Computed values

PtBe4C (space group P4/mmm); r2SCAN+rVV10; calculated energy gap 0.00 eV
TiWO2(PO4)2 (space group P1); r2SCAN+rVV10; calculated energy gap 2.87 eV
LiYCSe (space group P2_1/c); r2SCAN+rVV10; calculated energy gap 0.00 eV
Li4SrAs2 (space group R-3m); HSE06; calculated energy gap 1.47 eV